Computed values

According to PBEsol, UCuSn (P6$_{3}$/mmc, hexagonal) has a N(E) within ~0.2 eV of E$_{F}$ of 1.341 states/eV per atom, a spin polarization near the Fermi level of 38.97 % and a largest on-site spin moment of 2.048 μ_B.